DFT results

Q: What does r2SCAN give for WOsSi3 (space group I4mm)?
A: The net magnetic moment μ is 0.00 μB/atom.

Q: What does r2SCAN give for wurtzite ZnO (space group P63mc)?
A: The net magnetic moment μ is 0.00 μB/atom.
Measurements on ZnO (P63mc) find a saturation moment per atom of 0.0045 μB (298 K, defect-induced, 480 nm sputtered oxygen-tuned film; thicker films diamagnetic, SQUID magnetometry).

Q: What does PBEsol give for beryl (Be3Al2Si6O18)?
A: The net magnetic moment μ is 0.00 μB/atom.

Q: What does r2SCAN give for Ca2Co4Al9Si5 (space group P-3m1)?
A: The net magnetic moment μ is 0.00 μB/atom.

Task: estimate the PBEsol result for BaAl2Si2 (space group I4/mmm).
Answer: net magnetic moment μ 0.00 μB/atom

Q: What does r2SCAN give for TlCa2BiO6 (space group R3)?
A: The net magnetic moment μ is 0.00 μB/atom.

Task: estimate the r2SCAN result for NiCuAl2 (space group Fm-3m).
Answer: net magnetic moment μ 0.00 μB/atom

Task: estimate the r2SCAN+rVV10 result for Na2Ca3Pd8Pb3 (space group Pm-3m).
Answer: net magnetic moment μ 0.00 μB/atom

Q: What does r2SCAN give for B-type dysprosia (remark: 4f moments left out)?
A: The net magnetic moment μ is 0.00 μB/atom.

Task: estimate the r2SCAN result for C15 CaIr2 (space group Fd-3m).
Answer: net magnetic moment μ 0.15 μB/atom

Task: estimate the PBEsol result for ErScRu2 (space group P4/mmm) (remark: 4f moments left out).
Answer: net magnetic moment μ 0.00 μB/atom

Task: estimate the r2SCAN result for ScNiGa2 (space group Cmcm).
Answer: net magnetic moment μ 0.00 μB/atom

Q: What does r2SCAN give for KAlS2 (space group I4/mcm)?
A: The net magnetic moment μ is 0.00 μB/atom.

Q: What does r2SCAN+rVV10 give for K3Cu3As2 (space group R-3m)?
A: The net magnetic moment μ is 0.00 μB/atom.

Q: What does r2SCAN give for PuCo3 (space group C2/m)?
A: The net magnetic moment μ is 0.30 μB/atom.

Q: What does HSE06+D3 give for Tl2CuGaS3 (space group Cm)?
A: The net magnetic moment μ is 0.00 μB/atom.

Q: What does r2SCAN give for cubic lutetium pyrogermanate?
A: The net magnetic moment μ is 0.00 μB/atom.

Q: What does r2SCAN+rVV10 give for AIS (space group Pna21)?
A: The net magnetic moment μ is 0.00 μB/atom.

Q: What does r2SCAN+rVV10 give for cubic cesium calcium chloride?
A: The net magnetic moment μ is 0.00 μB/atom.

Task: estimate the r2SCAN result for LaPt3S4 (space group Pm-3n).
Answer: net magnetic moment μ 0.00 μB/atom

Q: What does optB86b-vdW give for Mg2SCl2 (space group R-3m)?
A: The net magnetic moment μ is 0.00 μB/atom.

Task: estimate the r2SCAN result for NaLi2Au2 (space group P4/mbm).
Answer: net magnetic moment μ 0.00 μB/atom

Q: What does r2SCAN give for Li2ZnSb (space group Fm-3m)?
A: The net magnetic moment μ is 0.00 μB/atom.

Task: estimate the r2SCAN+rVV10 result for nickel disulfide (space group C2/c).
Answer: net magnetic moment μ 0.00 μB/atom

Task: estimate the r2SCAN result for FeN (space group F-43m).
Answer: net magnetic moment μ 0.00 μB/atom

Task: estimate the r2SCAN+rVV10 result for LaSnTe3 (space group P4/nmm).
Answer: net magnetic moment μ 0.00 μB/atom

Task: estimate the r2SCAN result for ThNiBeC (space group P4/nmm).
Answer: net magnetic moment μ 0.00 μB/atom

Q: What does r2SCAN give for GaZrSbO6 (space group P312)?
A: The net magnetic moment μ is 0.00 μB/atom.

Task: estimate the r2SCAN result for SrNiGa3 (space group I4mm).
Answer: net magnetic moment μ 0.00 μB/atom

Task: estimate the r2SCAN+rVV10 result for Li2CuI3 (space group Imm2).
Answer: net magnetic moment μ 0.00 μB/atom

Task: estimate the r2SCAN result for CsLi3O2 (space group P63/mmc).
Answer: net magnetic moment μ 0.00 μB/atom

Task: estimate the r2SCAN result for Th2Pd2In (space group P4/mbm).
Answer: net magnetic moment μ 0.00 μB/atom